Calculated properties

alpha-quartz SiO2 in P3221, F on O's site next to P on Si's site, charge +1, spin 1/2, about C1 symmetry, nucleus: O with 1 P at 1.55 Å and 1 Si at 1.68 Å, 1.55 Å from the atom with the most spin by HSE06 (remark: this charge is never the stable one) => principal component of A(¹⁷O) with the smallest absolute value -17.7 MHz, ¹⁷O principal hyperfine coupling constant (middle by magnitude) -19.2 MHz, ¹⁷O principal hyperfine coupling constant (largest in magnitude) -77.9 MHz, core-polarisation term of the isotropic ¹⁷O HFCC 15.3 MHz
monoclinic HfO2 in P21/c, Y on Hf's site next to a vacancy of O, charge 0, spin 1/2, on the O site with 3 Hf at a mean 2.08 Å, about C1 symmetry, nucleus: O with 3 Hf at 2.05 to 2.11 Å, 2.11 Å from the atom with the most spin by HSE06 => principal component of A(¹⁷O) with the smallest absolute value -2.02 MHz, ¹⁷O principal hyperfine coupling constant (middle by magnitude) -2.47 MHz, ¹⁷O principal hyperfine coupling constant (largest in magnitude) -11.9 MHz, core-polarisation term of the isotropic ¹⁷O HFCC 1.45 MHz